First-principles data

reaction Co(cyclo[C(CHCH3)CHCHCHCH])(EtCp)* → Co(EtCp)* + cyclo[C(CHCH3)CHCHCHCH]* on Si-terminated CoSi2(111) precovered with 16.1 Si per nm², 1.49 nm² cell
functional: RPBE//rev-vdW-DF2
remark: DFT didn't follow the whole path; the clean surface's cell may differ in width; the clean surface's value is doubtful
energy of the transition state less that on the clean surface, both relative to the gas: -0.29 eV

decomposition of *CH$_3$OH to *CH$_3$ and *OH on (CH$_3$)$_3$CN-modified Mo(110) ((CH$_3$)$_3$CN coverage 2.9 nm⁻²), 1.75 nm² cell
functional: rev-vdW-DF2
remark: this method missed its lab check on clean surfaces' barriers; a structure isn't fully relaxed; a lower path, on which other bonds change too, may exist; the clean surface's cell may differ in width
energy of the transition state less that on the clean surface, both relative to the gas: 0.54 eV

reaction Ni(CH2CHCH2)(Cp)* → Ni(cyclo[CCHCHCHCH])(CH2CHCH2)* + H* on Ni-terminated δ-Ni2Si(100) (axes b < a < c) precovered with 13.4 Si per nm², 1.05 nm² cell
functional: RPBE//rev-vdW-DF2
remark: the surface itself rearranges; DFT didn't follow the whole path; it binds differently on the clean surface
energy of the transition state less that on the clean surface, both relative to the gas: 0.01 eV

the reaction HCHO* → CH2* + O* on Rh(111) precovered with 1.9 (MeCp) per nm², 1.57 nm² cell
functional: RPBE//rev-vdW-DF2
remark: the clean surface's cell may differ in width
energy of the transition state less that on the clean surface, both relative to the gas: -0.01 eV

reaction N2H4* → 2 NH2* on Ru(0001) precovered with 1.3 chd per nm², 1.59 nm² cell, chd: 1,3-cyclohexadiene
functional: RPBE//rev-vdW-DF2
remark: the search may have missed a lower arrangement of the layer; the clean surface's cell may differ in width
energy of the transition state less that on the clean surface, both relative to the gas: 0.41 eV

reaction Ir(C2H4)2(acac)* → Ir(C2H4)(acac)* + C2H4* on Ir(111) precovered with 5.0 C2H5 per nm², 1.61 nm² cell, acac: acetylacetonate
functional: RPBE//rev-vdW-DF2
remark: DFT didn't follow the whole path; it binds differently on the clean surface; the clean surface's value is doubtful
energy of the transition state less that on the clean surface, both relative to the gas: 3.42 eV

TaF* → Ta* + F* on Al-terminated Al$_3$Ta(110) with 9.3 C/nm² precoverage, 1.4 nm² cell
functional: rev-vdW-DF2
remark: this method missed its lab check on clean surfaces' barriers; the layer has a lower arrangement that the search missed; the barrier may be too high, as the path starts above the reactants' lowest state; the saddle has no imaginary mode on a rigid slab; the surface itself rearranges; counts from the reactant's rearranged layer; the top may be too high, as its layer is in a higher form than the reactant's; the search may have missed a lower arrangement of the layer; may include a further rebuilding of the surface; the barrier may be too low, as DFT didn't follow the whole path
energy of the transition state less that on the clean surface, both relative to the gas: -1.52 eV

the reaction Si2H6* → SiH3SiH2* + H* on Si-terminated TaSi2(10-12) precovered with 11.8 Si per nm², 1.53 nm² cell
functional: rev-vdW-DF2
remark: this method missed its lab check on clean surfaces' barriers; it binds differently on the clean surface; the clean surface's value is doubtful
energy of the transition state less that on the clean surface, both relative to the gas: 1.44 eV

SiH$_2$I$_2$(ads) → SiHI$_2$(ads) + H(ads) on RhSi(011) (MnP structure, b < a < c), Si termination, Si precoverage 12.6 nm⁻², 1.58 nm² cell
functional: rev-vdW-DF2
remark: this method missed its lab check on clean surfaces' barriers; the search may have missed a lower arrangement of the layer; it binds differently on the clean surface; the clean surface's value is doubtful
energy of the transition state less that on the clean surface, both relative to the gas: 0.38 eV

Si$_3$H$_8$(ads) → SiH$_3$SiH$_2$SiH$_2$(ads) + H(ads) on Mo$_3$Si(110) (Si termination, Si precoverage 8.9 nm⁻²), 1.35 nm² cell
functional: RPBE//rev-vdW-DF2
remark: it binds differently on the clean surface
energy of the transition state less that on the clean surface, both relative to the gas: 1.86 eV

reaction Ti(N(CH3)2)3(Cp)* → Ti(N(CH3)2)2(Cp)* + N(CH3)2* on Si-terminated C54-TiSi2(111) precovered with 7.7 CH3 per nm², 1.82 nm² cell
functional: RPBE//rev-vdW-DF2
remark: the barrier may be too high, as the path starts above the reactants' lowest state; the surface itself rearranges; the layer rearranges into a higher form than its reference, and a lower one may exist; it binds differently on the clean surface
energy of the transition state less that on the clean surface, both relative to the gas: 2.80 eV

step SiH$_3$CH$_3$* → SiH$_2$CH$_3$* + H* on Cp-precovered NiSi(111) (Ni/Si termination, 1.9 Cp nm⁻²), 1.54 nm² cell
functional: RPBE//rev-vdW-DF2
remark: the clean surface's cell may differ in width
energy of the transition state less that on the clean surface, both relative to the gas: -0.04 eV

reaction AlCl3* → AlCl2* + Cl* on Al-terminated RuAl(100) precovered with 1.9 dmbd per nm², 1.61 nm² cell, dmbd: 2,3-dimethylbutadiene
functional: r2SCAN+rVV10//rev-vdW-DF2
remark: the same calculation in rev-vdW-DF2 missed its lab check on clean surfaces' barriers; the saddle has no imaginary mode on a rigid slab; the layer rearranges into a higher form than its reference, and a lower one may exist; the clean surface's cell may differ in width; the clean surface's value is doubtful
energy of the transition state less that on the clean surface, both relative to the gas: 0.50 eV

AlI$_3$* → AlI$_2$* + I* step on Al-terminated Al$_3$Ti(110) at a CH$_3$ precoverage of 8.6 nm⁻², 1.4 nm² cell
functional: RPBE//rev-vdW-DF2
remark: the layer has a lower arrangement that the search missed; the layer is metastable; only an estimate, as no saddle converged; it binds differently on the clean surface
energy of the transition state less that on the clean surface, both relative to the gas: 5.68 eV

Mo(C$_6$H$_6$)$_2$* → Mo(C$_6$H$_6$)* + C$_6$H$_6$* on tetragonal MoSi$_2$(112) (Si-terminated) with 6.1 Cl/nm² preadsorbed, 1.65 nm² cell
functional: RPBE//rev-vdW-DF2
remark: the barrier may be too high, as the path starts above the reactants' lowest state; the surface itself rearranges; the layer rearranges into a higher form than its reference, and a lower one may exist; the search may have missed a lower arrangement of the layer; may include a further rebuilding of the surface; the clean surface's value is doubtful; only an estimate, as no saddle converged
energy of the transition state less that on the clean surface, both relative to the gas: 1.25 eV

SiH$_4$* → SiH$_3$* + H* step on Si-terminated NiSi$_2$(111) at a CO precoverage of 7.8 nm⁻², 1.15 nm² cell
functional: RPBE//rev-vdW-DF2
remark: the layer has a lower arrangement that the search missed; counts from the reactant's rearranged layer; the top may be too high, as its layer is in a higher form than the reactant's; the layer is metastable; only an estimate, as no saddle converged; it binds differently on the clean surface
energy of the transition state less that on the clean surface, both relative to the gas: 0.14 eV